Calculated properties

According to r2SCAN on HSE06 geometries, a Nb$_\text{i}$ center in Si (charge +1, spin 1, about C3v symmetry, nucleus: Nb with 10 Si at 2.44 to 2.81 Å, part of the defect and with the most spin) (remark: sensitive to the k-mesh) has a net spin on the atom (in its Voronoi cell) of 0.735 electrons.
At the DD-PBE0 on HSE06 geometries level, a V$_\text{O}$ center in m-HfO$_{2}$ (charge +1, spin 1/2, on the O site with 3 Hf at a mean 2.08 Å, about C1 symmetry, nucleus: Hf with 6 O at 2.03 to 2.22 Å, with the most spin) shows a net spin on the atom (in its Voronoi cell) of 0.255 electrons.
At the r2SCAN on HSE06 geometries level, a C$_\text{Si}$ center in beta-Si$_{3}$N$_{4}$ (charge -1, spin 1/2, about C1 symmetry, nucleus: Si with 4 N at 1.72 to 1.75 Å, 2.72 Å from the atom with the most spin) (remark: this charge is never the stable one) shows a net spin on the atom (in its Voronoi cell) of 0.014 electrons.
At the PBEsol on HSE06 geometries level, the H$_\text{i}$–V$_\text{O}$ pair in α-quartz SiO$_{2}$ in P3$_{2}$21 (charge 0, spin 1/2, about C1 symmetry, nucleus: Si with 3 O at 1.62 to 1.64 Å, with the most spin) (remark: this charge is never the stable one) shows a net spin on the atom (in its Voronoi cell) of 0.596 electrons.
According to DD-PBE0 on HSE06 geometries, F on O's site next to a vacancy of Sn in rutile SnO2 in P42/mnm (charge -2, spin 1/2, about C1 symmetry, nucleus: Sn with 6 O at 1.93 to 2.12 Å, 2.1 Å from the atom with the most spin) has a net spin on the atom (in its Voronoi cell) of -0.005 electrons.
At the r2SCAN on HSE06 geometries level, the O$_\text{i}$–Ti$_\text{In}$ pair in c-In$_{2}$O$_{3}$ (charge 0, spin 1/2, on the In site with 6 O at a mean 2.19 Å, about C1 symmetry, nucleus: Ti with 7 O at 1.85 to 2.23 Å, part of the defect, 1.85 Å from the atom with the most spin) (remark: this charge is never the stable one) shows a net spin on the atom (in its Voronoi cell) of -0.043 electrons.
At the r2SCAN on HSE06 geometries level, Ti on Si's site next to a vacancy of Si in 4H-SiC in P63mc (4H polytype, charge -3, spin 1/2, on the hexagonal site of Si and the quasi-cubic site of Si, about C1 symmetry, nucleus: Ti with 4 C at 1.85 to 2.19 Å, part of the defect, 4.32 Å from the atom with the most spin) shows a net spin on the atom (in its Voronoi cell) of 0.005 electrons.
According to DD-PBE0 on HSE06 geometries, the V$_\text{Si}$–V$_\text{O}$ pair in sinoite (Si$_{2}$N$_{2}$O) (charge 0, spin 1, about C1 symmetry, nucleus: Si with 1 O at 1.64 Å and 3 N at 1.71 to 1.74 Å, 4.55 Å from the atom with the most spin) (remark: the ground state is unsure) has a net spin on the atom (in its Voronoi cell) of 0.014 electrons.
At the DD-PBE0 on HSE06 geometries level, a P$_\text{i}$ center in InP (charge +2, spin 1/2, about C3v symmetry, nucleus: P with 1 P at 2.34 Å and 4 In at 2.63 to 2.75 Å, 2.34 Å from the atom with the most spin, mean of 3 alike) (remark: this charge is never the stable one) shows a net spin on the atom (in its Voronoi cell) of 0.080 electrons.
According to HSE06, a V$_\text{Y}$ center in cubic Y$_{2}$O$_{3}$ in Ia-3 (charge -2, spin 1/2, on the Y site with 6 O at a mean 2.28 Å, about C1 symmetry, nucleus: Y with 6 O at 2.24 to 2.30 Å, 4.37 Å from the atom with the most spin) (remark: this charge is never the stable one) has a net spin on the atom (in its Voronoi cell) of 0.001 electrons and a net p spin on the atom (in its PAW sphere) of 0.001 electrons.
According to r2SCAN on HSE06 geometries, a P$_\text{N}$ center in AlN (charge +1, spin 1/2, about C3v symmetry, nucleus: P with 4 Al at 2.22 to 2.42 Å, part of the defect and with the most spin) has a net spin on the atom (in its Voronoi cell) of 0.485 electrons.
At the PBEsol on HSE06 geometries level, a vacancy of Ge next to a vacancy of Ge in diamond-cubic Ge in Fd-3m (at the measured lattice, charge -2, spin 1, about C2h symmetry, nucleus: Ge with 4 Ge at 2.45 to 2.49 Å, 4.41 Å from the atom with the most spin, mean of 2 alike) (remark: the ground state is unsure; probably depends on the cell's size) shows a net spin on the atom (in its Voronoi cell) of 0.009 electrons.
At the HSE06 level, Si on Ga's site next to a vacancy of In in InGaZnO4 in P2/m (Ga and Zn ordered in rows, charge -1, spin 1/2, on the In site with 6 O at a mean 2.19 Å, about C1 symmetry, nucleus: In with 6 O at 2.13 to 2.23 Å, 5.1 Å from the atom with the most spin) shows a net spin on the atom (in its Voronoi cell) of 0.000 electrons.
According to DD-PBE0 on HSE06 geometries, the V$_\text{Si}$–B$_\text{Ge}$ pair in zinc-blende Si$_{0.5}$Ge$_{0.5}$ (an ordered alloy, charge -1, spin 1, about C3v symmetry, nucleus: Si with 4 Ge at 2.40 to 2.41 Å, 6.17 Å from the atom with the most spin, mean of 3 alike) (remark: the ground state is unsure) has a net spin on the atom (in its Voronoi cell) of 0.012 electrons.